First-principles data

r2SCAN predicts that HfAuZn2 [Cmcm] has a hafnium 5d occupation number per atom of 3.5, a hafnium 5d band centre (filled states only, Fermi level at zero) of -2.14 eV, a gold 5d occupation number per atom of 9.6, a gold 5d band centre (filled states only, Fermi level at zero) of -5.34 eV, a zinc 3d occupation number per atom of 9.9 and a zinc 3d band centre (filled states only, Fermi level at zero) of -7.43 eV.